First-principles data

According to rev-vdW-DF2//r2SCAN+rVV10, the reaction O-Cu(dmap)* + H2O → O-Cu(OH)* + Hdmap (co-reactant's ligand exchange; following O-H* + Cu(dmap)2 → O-Cu(dmap)* + Hdmap; the grafted Cu is bonded to one O and one OH of the surface; dmap = 1-dimethylamino-2-propoxo) on OH-terminated α-cristobalite SiO2(101), 4.9 single SiOH/nm² (1.63 nm² cell) (remark: not checked against measurements; the reference surface relaxed to a lower form) has an adsorption energy prior to reaction, negative for binding of -0.70 eV, an energy of reaction between isolated reactants and isolated products of 1.33 eV, an E_rxn with the gaseous product still adsorbed, relative to the separated reactants of -0.16 eV and a product desorption energy of 1.49 eV.

At the RPBE//r2SCAN+rVV10 level, the reaction O-H* + NbCl5 → O-NbCl4* + HCl (first ligand exchange) on hydroxylated m-HfO2(-111) (2.3 terminal OH nm⁻², 2.3 bridging OH nm⁻²) (1.31 nm² cell) (remark: not checked against measurements; includes a rearrangement of the surface; other bonds change too) shows an adsorption energy prior to reaction (negative values indicate binding) of -1.02 eV.

At the rev-vdW-DF2//r2SCAN+rVV10 level, the reaction O-H* + Ti(NMe2)4 → O-Ti(NMe2)3* + HNMe2 (first ligand exchange) on Si(111), with one OH on each top Si atom (1.15 nm² cell) (remark: not checked against measurements) shows an adsorption energy prior to reaction (negative values indicate binding) of -0.78 eV, an E(separated products) − E(separated reactants) of -1.26 eV, an E_rxn at the preferred site among those considered (non-interacting reactants to non-interacting products) of -1.36 eV, a net energy change for adsorption plus surface reaction, starting from separated reactants and excluding product desorption of -1.74 eV and a gaseous product desorption energy of 0.49 eV.

At the rev-vdW-DF2//r2SCAN+rVV10 level, the etch step (*Ge)2(*GeBr)GeBr + MeOH(g) → (*Ge)2(*GeBr)Ge(OCH3) + HBr(g) (MeOH replacing Br) on (100) germanium with a 2×1 dimer reconstruction and every dimer atom singly Br-terminated (1.28 nm² cell) (remark: not checked against measurements) shows a pre-reaction adsorption energy (negative = favorable) of -0.20 eV, an E(separated products) − E(separated reactants) of 0.64 eV, an energy of reaction from infinitely separated reactants to surface-bound products prior to desorption of 0.41 eV and a desorption energy of the gas-phase product of 0.23 eV.

At the rev-vdW-DF2//r2SCAN+rVV10 level, the reaction CCl4(g) → CCl3* + Cl* (dissociative adsorption; CCl3 goes to the P atom and Cl to the In atom) at the two atoms of one dimer (bare In and bare P) on pristine mixed-dimer-terminated InP(001)-2×4 (2.77 nm² cell) (remark: not checked against measurements) shows an adsorption energy prior to reaction, negative for binding of -0.37 eV and a ΔE_rxn from the separated reactants to the product of -2.17 eV.